First-principles data

Q: What does r2SCAN meta-GGA give for Ca2ScPt4Al3 in P-4m2?
A: The L* value is 78, the a* coordinate in CIELAB color space is 1, the CIELAB b* (+ yellow, − blue) is 6 and the C* value in CIELAB color space is 6.